Simulation summary

Compound	Space group	Functional	N(E) within ~0.4 eV of EF [states/eV per atom]	Spin polarisation of the electronic states near the Fermi level [%]	Hill-averaged shear modulus GH [GPa]	Aggregate Young's modulus Y (VRH) [GPa]	Elastic modulus C11 [GPa]	Elastic modulus C12 [GPa]
Co6Ru	R-3m	PBEsol	1.264	-41.59	124.8	320.4	460.4	166.8